DFT results

r2SCAN meta-GGA gives an O atom (bonded to 3 Ga and 1 Zn; 3.10 Å from the defect) at an O vacancy holding two H (charge 0; as two H on metals; the missing O was bonded to 2 In, 1 Ga and 1 Zn; nearest metals Ga at 2.1 Å, In at 2.2 Å, Zn at 2.3 Å, In at 2.5 Å and Zn at 3.2 Å) in InGaZnO4 (amorphous) (remark: such values missed their lab check; a learned potential made the glass) a C_Q(¹⁷O) of 2.17 MHz and a ηQ of 0.79.